Calculated properties

Formula	Space group	experimental value	Theory	Result
BrIn7MoSb15Sn4Zn4	#1	-	r²SCAN+rVV10	formation energy per atom -0.07 eV atom⁻¹
La2NiO4	#64	-	a learned potential, on slabs that it relaxed and DFT didn't	area-weighted surface energy of the Wulff shape (MLIP-relaxed slabs, no DFT relaxation) 1.29 J/m²; fractional contribution of the dominant facet family to the Wulff surface area, using MLFF-relaxed rather than DFT-relaxed slabs 35 %; Wulff shape flatness (MLIP-relaxed slabs, no DFT relaxation) 1.02; elongation of the Wulff polyhedron based on surface slabs relaxed by a machine-learned force field instead of DFT 1.16; Wulff particle sphericity Ψ (surface slabs relaxed by a machine-learning force field, not DFT) 0.95
KAg2SbS4	I-42m	-	HSE06	calculated energy gap 1.27 eV
Co8Ge8Li3Ti3V5	#160	-	r2SCAN	modulus of elasticity in shear 101 GPa; elastic modulus 254 GPa
NaOH·H2O	#2	NaOH(H2O)1 (orthorhombic, Pbca): density 1.72 g/cm³	r²SCAN+rVV10	ρ_calc 1.94 g/cc; energy relative to the most stable decomposition products -15 meV/atom; cohesive energy E_c 3.61 eV atom⁻¹
Be4N4Zr	#15	-	r2SCAN	bulk modulus 194 GPa
LuHf2(CN2)N3	C2/m	-	r2SCAN	ρ_calc 7.38 g/cc; energy relative to the most stable decomposition products 161 meV/atom; cohesive energy E_c 6.74 eV atom⁻¹
GaIn15O24	#148	-	HSE06	calculated energy gap 2.63 eV